Computed values

PBEsol gives Ba3CaFe2S9 (P3m1, #156) (remark: not the ground state) a magnetic moment of 0.0 μB/atom.
HSEsol predicts that Ca3AlN3 (P4/mmm, #123) has a density of states N(E) averaged over approximately E_F ± 0.2 eV of 0.133 states/eV per atom, a shear modulus (VRH average) of 39.22 GPa, a Hill Young's modulus E_H of 101.8 GPa, an elastic stiffness constant C11 of 152.1 GPa, an elastic stiffness constant C12 of 42.43 GPa and an elastic stiffness constant C13 of 52.78 GPa.
HISS predicts that In3P2Sb (Cm, #8) has a calculated lowest direct band-gap energy E_dir of 0.595 eV and a hole effective mass (harmonic mean over directions) of 0.153 m0.
HSE06+D3(BJ) gives YLuGa2Te6 (Cm) a heat of formation of -1.0 eV atom⁻¹.
r2SCAN gives SrMgO2 (I41/amd, #141) a mean clamped-ion dielectric constant of 3.456, a directionally averaged long-wavelength refractive index of 1.859 and a birefringence (n_e − n_o) of -0.053.
SevenNet-0 (machine-learned potential) gives MgGeP2 (I-42d, #122) (under biaxial strain of +1% in the (100) plane) (remark: without LO-TO splitting) a highest optical phonon frequency at Γ of 329 cm⁻¹.
r2SCAN gives Sn2GeSi (Fmm2, #42) (under biaxial strain of -1% in the (100) plane) a cell volume per atom of 29 A^3/atom.
PBEsol+D3(BJ) predicts that BaMgZnGa2 (I-4m2, #119) (-1% strain applied along the [110] axis) has a density of states N(E) averaged over approximately E_F ± 0.2 eV of 0.454 states/eV per atom, a strain energy of 0.494 meV atom⁻¹ and a uniaxial normal stress (compression negative) of -0.786 GPa.